Computed values

Fm-3m NiSi2(110) on I4/m Nb5Te4(110) by r²SCAN+rVV10 -> work of separation 1.10 J/m², shortest distance across 2.54 Å, contact potential 0.80 eV
Pm-3m FeCo(110) on Fd-3m ZnCr2O4(110) by r²SCAN+rVV10 with HSE06 band edges (remark: this method failed a lab check: a barrier's change between two metals on one substrate) -> electron barrier 2.31 eV, hole barrier 1.94 eV
Bi(0001)/α-MoB-structured MoB(112) interface by r²SCAN+rVV10 -> work of separation 1.06 J/m², contact angle 0 degrees, spacing 2.18 Å
Sb on AlAs(001) by r²SCAN with HSE06 band edges (remark: this method failed a lab check: a barrier's change between two contacts on one III–V crystal; this method failed a lab check: a barrier's change between two nitrides or other such compounds on Si or Ge) -> electron barrier 0.62 eV, hole barrier 1.37 eV
AlAs(110)/NiBr2(0001) by r²SCAN+rVV10 -> work of separation 0.18 J/m², shortest distance across 3.64 Å, interface dipole -0.01 eV
Yb3Ge5/c-BN(110) by r²SCAN with HSE06 band edges (remark: this method failed its lab check) -> electron barrier 1.87 eV, hole barrier 3.91 eV
film of Li2Se(111) on BaSnF6(11-20) by r²SCAN+rVV10 with HSE06 band edges -> valence offset (film less substrate) 6.02 eV, conduction offset (film less substrate) 1.95 eV
film of Mg2Sn(111) on YSF(0001) by r²SCAN+rVV10 with HSE06 band edges -> valence offset (film less substrate) 3.41 eV, conduction offset (film less substrate) -0.08 eV
film of Cs2PtC2(11-20) on BeS(110) by r²SCAN+rVV10 with HSE06 band edges -> valence offset (film less substrate) 2.47 eV, conduction offset (film less substrate) -0.09 eV
ScNi/AlN(10-10) by r²SCAN with HSE06 band edges (remark: this method failed its lab check) -> electron barrier 2.24 eV, hole barrier 3.37 eV
PdCoO2(01-12)/AuSn4(010) by r²SCAN+rVV10 -> work of separation 1.29 J/m², shortest distance across 2.14 Å, contact potential 0.77 eV
Pt3Si/AlGaN2(000-1) by r²SCAN with HSE06 band edges (remark: this method failed its lab check) -> electron barrier 1.95 eV, hole barrier 2.23 eV
film of CuGaTe2(110) on InAs(110) by DFT-HSE06 (remark: this method missed its lab check) -> conduction offset (film less substrate) 1.23 eV
RuAl(100)/Si3Ge(110) [diamond structure (100)] by r²SCAN+rVV10 with HSE06 band edges (remark: this method failed a lab check: a barrier's change between two metals on one substrate) -> electron barrier 0.39 eV, hole barrier 0.44 eV
Zr3Ga2/Cd2SeTe(001) by DFT-r2SCAN -> interface energy -0.38 J/m²
Pd(100)–single-layer α-In2Se3 (tetrahedral In down) interface by r²SCAN+rVV10 (remark: the sheet didn't stay whole) -> unrelaxed work of separation 2.019 J/m², spacing 2.064 Å, work function of the contact 5.174 eV, change of vacuum level on adding the sheet 0.273 eV